DFT results

At the r2SCAN+rVV10 level, Cu2ZnSnSe2S2 (space group Fmm2) shows a volume of 21.1 Å³ per atom.